Calculated properties

Ta6Mo5Co (Immm), (001) surface, 20.2 Å film / MACE-MPA-0 (machine-learned potential) / surface energy 2.83 J/m²
Se2Zr(100) (Pca2_1), 13.3-Å-thick slab / DFT (r2SCAN) / surface energy 0.80 J/m²
Al2O5V(001) (Cmcm), 14.3-Å-thick slab / N12 (remark: doubtful: it includes the strain energy of another functional's geometry) / surface energy 0.91 J/m²
ordered Zr3Ga0.5Al0.5 (P-6m2), neutral Va_Zr defect (site 2 of 2), vs. pure elements, 24 atoms/cell / hybrid DFT (HSE06) (remark: doubtful: it includes the strain energy of another functional's geometry) / formation energy 2.02 eV
Al3Ti4(0001) (P6_3/m), 11.2-Å-thick slab / DFT (PBEsol) / surface energy 1.93 J/m²
BiSb4Sn5 (Fmmm), Si_Sn defect (next to 1 Bi and 5 Sb), 1 of 15 replaced / DFT-LDA (remark: doubtful: it includes the strain energy of another functional's geometry) / substitution energy 0.78 eV
BaCuSn3 (I4mm), (100) surface, 7.3 Å film / DFT (PBEsol) / surface energy 0.60 J/m²
AuSbTe(110) (C2/c), 8.4-Å-thick slab / DFT (r2SCAN) / surface energy 0.18 J/m²
L12 Au3Cu / BLYP / density of states within about 0.4 eV of the Fermi level 0.265 states/eV per atom
AuTa8(001) (I4/mmm), 6.8-Å-thick slab / DFT (PBEsol) / work function 4.15 eV
S6Se2Sn3Ta (Pm), two-dimensional crystal, 2 monolayers / optB86b-vdW / density of states within about 0.2 eV of the Fermi level 0.150 states/eV per atom
AlCa2Ni4Si3 (C222), Sb_Si defect (4-fold site), 1 of 9 replaced / PET-OMAD-S (machine-learned potential) / substitution energy 0.34 eV
Fe2NpSi2 (I4/mmm) / DFT (PBEsol) / volume 14.2 Å³ per atom
AsGa3InN3(010) (Cm), 5.2-Å-thick slab / DFT (r2SCAN) / computed band gap 0.82 eV
CaIr2Zr (P4/mmm), neutral Ca_Zr defect, supercell size: 32 atoms / DFT (r2SCAN) / density of states within about 0.4 eV of the Fermi level 0.349 states/eV per atom
Ag7Sn (Fm-3m), neutral Sn_Ag defect (next to 10 Ag and 2 Sn), supercell size: 32 atoms / DFT (r2SCAN) / density of states within about 0.4 eV of the Fermi level 0.276 states/eV per atom